Simulation summary

ωB97M-V/C-PCM//B3LYP-D4 gives F⁻-induced Si–Si bond scission in the silicon model cluster SiF3–SiH3 in water (associative pathway, 3 additional explicit waters, etchant concentration 1 mol/L) (remark: this method missed its lab check; no saddle was found, so a constrained structure stands in for it; in ωB97M-V/SMD it lies below a neighboring minimum, so is no barrier from that side) a Gibbs free energy change at 25 °C from the separated reactants to transition state 1 (Si-F bond-forming step) of 37.3 kJ mol⁻¹.
r2SCAN-D4/SMD//B3LYP-D4 predicts that the aqueous cleavage of the Si-Si bond of SiHF-Si on an edge of a ten-atom cage cut from silicon and capped with H, as on a (100) face (a cluster model of silicon) by HF2⁻ (3 further explicit waters, etchant at 1 mol/L, associative path) (remark: this method missed its lab check; no saddle was found, so a constrained structure stands in for it) has a Gibbs free energy change at 25 °C from the separated reactants to transition state 1 (Si-F bond-forming step) of 36.9 kJ mol⁻¹.
ωB97M-V/SMD//B3LYP-D4 gives the reaction of the HF2⁻ anion with SiF3–OSiF3 (model compound for SiO2) that cleaves the Si–O linkage in water (associative pathway, 3 additional explicit waters, etchant concentration 1 mol/L) (remark: this method missed its lab check; no saddle was found, so a constrained structure stands in for it) a free energy of TS1 (Si–O formation with H transfer) relative to the isolated reactants at 25 °C of 56.0 kJ mol⁻¹.
DLPNO-CCSD(T)/CBS//B3LYP-D4 plus ωB97M-V/SMD solvation predicts that Si-O acid hydrolysis in Si(OH)3-OPO(OH)2 (cluster model of PSG, etchant: H3O⁺, solvent: water) (associative pathway, 3 additional explicit waters, etchant concentration 1 mol/L) (remark: this method missed its lab check; in ωB97M-V/SMD it lies below a neighboring minimum, so is no barrier from that side; probably too high, as the hydronium must stay beside the bond) has a Gibbs free energy change at 25 °C from the separated reactants to transition state 1 (Si-O bond-forming step) of 45.5 kJ mol⁻¹, a ΔG of TS2 vs. separated reactants (H transfer, 25 °C) of 60.1 kJ mol⁻¹ and a ΔG‡ for Si-O bond cleavage via TS3 measured from the separated reactants at 25 °C of 61.7 kJ mol⁻¹.
ωB97M-V/C-PCM//B3LYP-D4 predicts that H2O2-induced Ge–N bond breaking without O–O dissociation at an oxidized germanium nitride surface in water (cluster model: Ge(OH)3-NHGe(OH)3) (associative pathway, 3 additional explicit waters, etchant concentration 1 mol/L) (remark: this method missed its lab check; in ωB97M-V/SMD it lies below a neighboring minimum, so is no barrier from that side) has a free energy of TS1 (Ge–O formation with H transfer) relative to the isolated reactants at 25 °C of 46.0 kJ mol⁻¹.
ωB97M-V/SMD//B3LYP-D4 predicts that the aqueous oxidation of the Si-Ge bond of Si(OH)3-GeH3 (a cluster model of SiGe) by H2O2 (3 further explicit waters, etchant at 1 mol/L, multistep oxidation) (remark: this method missed its lab check; in ωB97M-V/SMD it lies below a neighboring minimum, so is no barrier from that side) has a free energy of TS1 (Si–O formation with H transfer) relative to the isolated reactants at 25 °C of 68.8 kJ mol⁻¹.
DLPNO-CCSD(T)/CBS//B3LYP-D4 plus ωB97M-V/SMD solvation predicts that the wet-etch step in which aqueous F⁻ breaks the Si-Ge bond of the SiGe cluster model SiF3-GeH3 (associative pathway, 3 additional explicit waters, etchant concentration 1 mol/L) (remark: this method missed its lab check; no saddle was found, so a constrained structure stands in for it; in ωB97M-V/SMD it lies below a neighboring minimum, so is no barrier from that side) has a Gibbs free energy change at 25 °C from the separated reactants to transition state 1 (Si-F bond-forming step) of 33.4 kJ mol⁻¹.
ωB97M-V/SMD//B3LYP-D4 predicts that the aqueous cleavage of the Si-C bond of Si(OH)3-CH2OH (a cluster model of a low-k film, as made or after a plasma) by water (3 further explicit waters, in pure water, associative path) (remark: this method missed its lab check; in ωB97M-V/SMD it lies below a neighboring minimum, so is no barrier from that side) has a Gibbs energy change at 25 °C on going from the separated reactants to transition state 1 (Si-O formation accompanied by 2 H transfers) of 84.3 kJ mol⁻¹.
r2SCAN-D4/SMD//B3LYP-D4 predicts that Ge-Cl bond breaking in Ge(OH)3-Cl (etch species: OH⁻, solvent: water) (associative pathway, 3 additional explicit waters, etchant concentration 1 mol/L) (remark: this method missed its lab check; in ωB97M-V/SMD it lies below a neighboring minimum, so is no barrier from that side) has a Gibbs free energy change at 25 °C from the separated reactants to transition state 1 (Ge-O bond-forming step) of -0.4 kJ mol⁻¹, a ΔG of TS2 vs. separated reactants (H transfer, 25 °C) of -3.7 kJ mol⁻¹ and a ΔG(separated reactants → TS3, 25 °C) for Ge–Cl cleavage coupled with 2 H transfers of -10.0 kJ mol⁻¹.
LC-ωPBE-D3(BJ)/SMD//B3LYP-D4 predicts that the aqueous cleavage of the In-As bond of In(OH)2(H2O)-AsH2 (a cluster model of InAs) by OH⁻ (3 further explicit waters, etchant at 1 mol/L, hydrolysis) (remark: this method missed its lab check; no saddle was found, so a constrained structure stands in for it; includes the metal's uptake of water; the metal may hold too few waters) has a Gibbs energy of the first transition state relative to the separated reactants (In-As breaks, 25 °C) of 71.6 kJ/mol.
LC-ωPBE-D3(BJ)/SMD//B3LYP-D4 predicts that the Si(SiH3)2(OH)-GeH3 + H2O2 reaction in water (Si–Ge bond oxidation, cluster model of SiGe) (multistep oxidation in 1 M etchant with 3 extra explicit solvent waters) (remark: this method missed its lab check; in ωB97M-V/SMD it lies below a neighboring minimum, so is no barrier from that side) has a free energy of TS1 (Si–O formation with H transfer) relative to the isolated reactants at 25 °C of 75.5 kJ mol⁻¹.
ωB97M-V/C-PCM//B3LYP-D4 predicts that the reaction of the HF2⁻ anion with GeHF2–SiH3 (model compound for SiGe) that cleaves the Ge–Si linkage in water (associative pathway, 3 additional explicit waters, etchant concentration 1 mol/L) (remark: this method missed its lab check; no saddle was found, so a constrained structure stands in for it) has a free energy of TS1 (Ge–F formation with H transfer) relative to the isolated reactants at 25 °C of 33.4 kJ mol⁻¹.
ωB97M-V/C-PCM//B3LYP-D4 predicts that the aqueous oxidation of the Si-Ge bond of Si(GeH3)F2-GeH3 (a cluster model of SiGe) by HO2⁻ (3 further explicit waters, etchant at 1 mol/L, multistep oxidation) (remark: this method missed its lab check; no saddle was found, so a constrained structure stands in for it; in ωB97M-V/SMD it lies below a neighboring minimum, so is no barrier from that side) has a Gibbs free energy change at 25 °C from the separated reactants to transition state 1 (Si-O bond-forming step) of 27.4 kJ mol⁻¹.
LC-ωPBE-D3(BJ)/SMD//B3LYP-D4 gives the aqueous cleavage of the Ge-H bond of Ge(SiH3)2F-H (a cluster model of SiGe) by HF (3 further explicit waters, etchant at 1 mol/L, associative path) (remark: this method missed its lab check; in ωB97M-V/SMD it lies below a neighboring minimum, so is no barrier from that side) a free energy of TS1 (Ge–F formation with H transfer) relative to the isolated reactants at 25 °C of 34.8 kJ mol⁻¹.
ωB97M-V/C-PCM//B3LYP-D4 gives the aqueous oxidation of the Ge-Si bond of GeH-Si at a corner of a ten-atom cage cut from silicon and capped with H, as on a (111) face, with Si elsewhere (a cluster model of SiGe) by H2O2 (multistep oxidation in 1 M etchant with 3 extra explicit solvent waters) (remark: this method missed its lab check; in ωB97M-V/SMD it lies below a neighboring minimum, so is no barrier from that side) a Gibbs energy change at 25 °C on going from the separated reactants to transition state 1 (Si-O formation accompanied by 2 H transfers) of 101.5 kJ mol⁻¹.
PBE0-D3(BJ)/SMD//B3LYP-D4 predicts that HF2⁻ attack in water that cleaves the Si–O bond of SiF3-OGe(OH)3 (a molecular model of SiGe oxide) (associative pathway, 3 additional explicit waters, etchant concentration 1 mol/L) (remark: this method missed its lab check; no saddle was found, so a constrained structure stands in for it) has a Gibbs free energy change at 25 °C from the separated reactants to transition state 1 (Si-F bond-forming step) of 13.6 kJ mol⁻¹.
r2SCAN-D4/SMD//B3LYP-D4 predicts that the aqueous cleavage of the Si-O bond of Si(OH)2-O in the ring Si(OH)2O(Si(OH)2O)3 (a cluster model of SiO2) by acid hydrolysis with H3O⁺ (associative pathway, 3 additional explicit waters, etchant concentration 1 mol/L) (remark: this method missed its lab check; in ωB97M-V/SMD it lies below a neighboring minimum, so is no barrier from that side; probably too high, as the hydronium must stay beside the bond) has a Gibbs free energy change at 25 °C from the separated reactants to transition state 1 (Si-O bond-forming step) of 62.4 kJ mol⁻¹ and a ΔG of TS2 vs. separated reactants (H transfer, 25 °C) of 70.7 kJ mol⁻¹.
LC-ωPBE-D3(BJ)/SMD//B3LYP-D4 gives Si-H bond breaking in SiF3-H (etch species: OH⁻, solvent: water) (associative pathway, 3 additional explicit waters, etchant concentration 1 mol/L) (remark: this method missed its lab check; no saddle was found, so a constrained structure stands in for it) a free energy of TS1 (Si–O formation with H transfer) relative to the isolated reactants at 25 °C of 35.1 kJ mol⁻¹.
ωB97M-V/C-PCM//B3LYP-D4 gives wet-chemical Si-H bond oxidation by aqueous H2O2 in a Si(SiH3)(OH)2-H cluster representing silicon (multistep oxidation in 1 M etchant with 3 extra explicit solvent waters) (remark: this method missed its lab check; in ωB97M-V/SMD it lies below a neighboring minimum, so is no barrier from that side) a free energy of TS1 (Si–O formation with H transfer) relative to the isolated reactants at 25 °C of 68.9 kJ mol⁻¹.
ωB97M-V/SMD//B3LYP-D4 gives the aqueous cleavage of the Si-Br bond of Si(SiH3)3-Br (a cluster model of silicon after a halogen's etch) by HO2⁻ (keeping its O-O bond) (associative pathway, 3 additional explicit waters, etchant concentration 1 mol/L) (remark: this method missed its lab check; no saddle was found, so a constrained structure stands in for it; in ωB97M-V/SMD it lies below a neighboring minimum, so is no barrier from that side) a Gibbs free energy change at 25 °C from the separated reactants to transition state 1 (Si-O bond-forming step) of 22.0 kJ mol⁻¹.
ωB97M-V/C-PCM//B3LYP-D4 predicts that GeCl3–OGeH3 + H2O (aqueous Ge–O cleavage, GeO2 cluster model) (neat H₂O, associative path, 3 added explicit H₂O) (remark: this method missed its lab check; the vibrations don't confirm a saddle) has a Gibbs free energy change at 25 °C from the separated reactants to transition state 1 (Ge-O bond-forming step) of 33.7 kJ mol⁻¹ and a fourth transition-state free energy with respect to infinitely separated reactants (germanium–oxygen bond cleavage, 25 °C) of 38.8 kJ mol⁻¹.
r2SCAN-D4/SMD//B3LYP-D4 predicts that the reaction of aqueous HF with Si(GeH3)(SiH3)2-H (a cluster model of SiGe) that breaks the Si-H bond (associative pathway, 3 additional explicit waters, etchant concentration 1 mol/L) (remark: this method missed its lab check; in ωB97M-V/SMD it lies below a neighboring minimum, so is no barrier from that side) has a Gibbs energy change at 25 °C on going from the separated reactants to transition state 1 (Si-F formation accompanied by 2 H transfers) of 72.9 kJ mol⁻¹.
PBE0-D3(BJ)/SMD//B3LYP-D4 gives the aqueous cleavage of the Si-Si bond of Si(OH)-Si at a corner of a ten-atom cage cut from silicon and capped with H, as on a (111) face (a cluster model of silicon) by HF (3 further explicit waters, etchant at 1 mol/L, associative path) (remark: this method missed its lab check; in ωB97M-V/SMD it lies below a neighboring minimum, so is no barrier from that side) a Gibbs energy change at 25 °C on going from the separated reactants to transition state 1 (Si-F formation accompanied by 2 H transfers) of 61.7 kJ mol⁻¹.
ωB97M-V/C-PCM//B3LYP-D4 predicts that the aqueous oxidation of the Si-Si bond of SiH2(OH)-SiH2PH2 (a cluster model of phosphorus-doped silicon) by peracetic acid (multistep oxidation in 1 M etchant with 3 extra explicit solvent waters) (remark: this method missed its lab check; in ωB97M-V/SMD it lies below a neighboring minimum, so is no barrier from that side) has a Gibbs energy change at 25 °C on going from the separated reactants to transition state 1 (Si-O formation accompanied by 2 H transfers) of 86.4 kJ mol⁻¹.
PBE0-D3(BJ)/SMD//B3LYP-D4 predicts that the aqueous oxidation of the Si-C bond of Si(OSiH3)3-CH3 (a cluster model of a low-k organosilicate) by peracetic acid (multistep oxidation in 1 M etchant with 3 extra explicit solvent waters) (remark: this method missed its lab check; in ωB97M-V/SMD it lies below a neighboring minimum, so is no barrier from that side) has a Gibbs energy change at 25 °C on going from the separated reactants to transition state 1 (Si-O formation accompanied by 3 H transfers) of 92.3 kJ mol⁻¹.
LC-ωPBE-D3(BJ)/SMD//B3LYP-D4 gives the aqueous cleavage of the Y-O bond of Y(OH)2(H2O)-OY(OH)2(H2O) (a cluster model of Y2O3) by H3PO4 (3 further explicit waters, etchant at 1 mol/L, a path on which the metal first binds the new group) (remark: this method missed its lab check; no saddle was found, so a constrained structure stands in for it; in ωB97M-V/SMD it lies below a neighboring minimum, so is no barrier from that side; includes the metal's uptake of water; the metal may hold too few waters; forms with a further bridge, which can be much lower, were left out) a Gibbs free energy change at 25 °C from the separated reactants to transition state 1 (Y-O bond-forming step) of -120.5 kJ mol⁻¹.
DLPNO-CCSD(T)/CBS//B3LYP-D4 plus ωB97M-V/SMD solvation gives the aqueous cleavage of the Si-Si bond of SiH(OSiH3)(SiH3)-SiH3 (a cluster model of silicon's native oxide) by F⁻ (associative pathway, 3 additional explicit waters, etchant concentration 1 mol/L) (remark: this method missed its lab check; no saddle was found, so a constrained structure stands in for it) a Gibbs free energy change at 25 °C from the separated reactants to transition state 1 (Si-F bond-forming step) of 52.4 kJ mol⁻¹, a Gibbs free energy of TS2 (Si–Si bond cleavage) relative to the separated reactants at 25 °C of 69.2 kJ mol⁻¹ and a Gibbs energy of the third activated complex (Si-O bond forming) minus the summed Gibbs energies of the individual reactants at 25 °C of 73.9 kJ mol⁻¹.
PBE0-D3(BJ)/SMD//B3LYP-D4 gives the Si-N bond-breaking reaction in wet etching of silicon nitride by aqueous F⁻ (cluster model SiF3-N(SiH3)2) (associative pathway, 3 additional explicit waters, etchant concentration 1 mol/L) (remark: this method missed its lab check; no saddle was found, so a constrained structure stands in for it; in ωB97M-V/SMD it lies below a neighboring minimum, so is no barrier from that side) a Gibbs free energy change at 25 °C from the separated reactants to transition state 1 (Si-F bond-forming step) of 36.4 kJ mol⁻¹.
ωB97M-V/SMD//B3LYP-D4 predicts that the Ge(GeH3)2F-GeH3 + F⁻ reaction in water (Ge-Ge cleavage, Ge cluster model) (associative pathway, 3 additional explicit waters, etchant concentration 1 mol/L) (remark: this method missed its lab check; no saddle was found, so a constrained structure stands in for it; in ωB97M-V/SMD it lies below a neighboring minimum, so is no barrier from that side) has a Gibbs free energy change at 25 °C from the separated reactants to transition state 1 (Ge-F bond-forming step) of 30.5 kJ mol⁻¹.
PBE0-D3(BJ)/SMD//B3LYP-D4 gives the aqueous cleavage of the Si-O bond of SiH2(OH)-OSiH3 (a cluster model of hydrogen silsesquioxane) by acid hydrolysis with H3O⁺ (associative pathway, 3 additional explicit waters, etchant concentration 1 mol/L) (remark: this method missed its lab check; in ωB97M-V/SMD it lies below a neighboring minimum, so is no barrier from that side; probably too high, as the hydronium must stay beside the bond) a free energy of TS1 (Si–O formation with H transfer) relative to the isolated reactants at 25 °C of 77.6 kJ mol⁻¹ and a G_rel of transition state 2 (H transfer and Si–O bond rupture, 25 °C, zero at the isolated reactants) of 72.4 kJ mol⁻¹.
LC-ωPBE-D3(BJ)/SMD//B3LYP-D4 gives the aqueous cleavage of the Si-Si bond of Si(OH)-Si under the dimer of a nine-atom cage cut from Si(100) and capped with H (a cluster model of silicon) by HF (3 further explicit waters, etchant at 1 mol/L, associative path) (remark: this method missed its lab check; in ωB97M-V/SMD it lies below a neighboring minimum, so is no barrier from that side) a Gibbs energy change at 25 °C on going from the separated reactants to transition state 1 (Si-F formation accompanied by 2 H transfers) of 56.4 kJ mol⁻¹.
r2SCAN-D4/SMD//B3LYP-D4 predicts that the aqueous cleavage of the Hf-O bond of Hf(OH)2F-OHf(OH)3 (a cluster model of HfO2) by H2O2 (keeping its O-O bond) (3 further explicit waters, etchant at 1 mol/L, a path on which the metal first binds the new group) (remark: this method missed its lab check; no saddle was found, so a constrained structure stands in for it; includes the metal's uptake of water; the metal may hold too few waters; forms with a further bridge, which can be much lower, were left out) has a Gibbs free energy change at 25 °C from the separated reactants to transition state 1 (Hf-O bond-forming step) of -50.0 kJ mol⁻¹.